formula	symmetry	functional	remark	result
Ni2GeS4	Fd-3m	vdW-DF3-opt1	-	cell volume per atom 17 Å3/atom
CrCoFe6	I4/mmm	LDA	doubtful	MAE density (easy axis if positive) -0.044 MJ/m³; element-resolved orbital moment for the most magnetic element 0.041 μB; VRH Poisson's ratio 0.321; longitudinal sound speed in the polycrystalline material 6.616 km s⁻¹; speed of sound (shear waves, polycrystal) 3.398 km s⁻¹; Θ_D (elastic) 517.9 K